Task: estimate the r2SCAN result for Gd4W4SiO20 [I41/a].
Answer: volume 13.0 Å³ per atom

Q: What does strained cells' stresses (r2SCAN) give for HfSn2O4 [P42/mbc] (temperature: 900, bands: hse06, carriers: holes, doping: 19)?
A: The P-wave modulus M as provided to AMSET is 93 GPa.

Task: estimate the r2SCAN result for GeSb$_{4}$Te$_{6}$I$_{2}$ [C222$_{1}$].
Answer: formation enthalpy -0.15 eV per atom

Q: What does r2SCAN+rVV10 give for YCuZn$_{2}$Te$_{4}$ [R3m]?
A: The shear modulus G is 25 GPa and the tensile modulus is 66 GPa.

Q: What does r2SCAN give for Ca$_{2}$CrRe$_{2}$O$_{12}$ [C2/c] (temperature: 300)?
A: The c-axis phonon thermal conductivity κ$_{ph}$ at T = 300 K (Boltzmann transport equation, r²SCAN meta-GGA) is 1.15 W m⁻¹ K⁻¹.

Task: estimate the HSE06 result for LiCuO$_{2}$ [P2$_{1}$/c].
Answer: calculated bandgap 2.78 eV

Q: What does r2SCAN give for RbNa2PO4 [Pmn21]?
A: The magnetic moment per atom is 0.00 μ_B/atom.

Task: estimate the r2SCAN+rVV10 result for BaSrSnS3 [P3m1].
Answer: shear modulus G 28 GPa and tensile modulus 72 GPa